Calculated properties

According to PBEsol, tetragonal VNi<sub>6</sub>Bi (space group P4/mmm, No. 123) (-3% biaxial strain in the (001) plane) has a lowest zone-center optical phonon frequency (negative if imaginary) of -59.73 1/cm. At the PET-OMat-S (machine-learned potential) level, VAu7 (space group Fm-3m) (on the lattice of VRh7) shows a lowest zone-center optical phonon frequency (negative if imaginary) of 66.00 1/cm.